RuNbO4 [I41md, No. 109]; PBEsol+DMFT at 600 K; smaller of the magnetic-ion shares of the valence and conduction band edge states in DMFT, taken as 0 when no gap exists or a wide band sets it: 0.00 %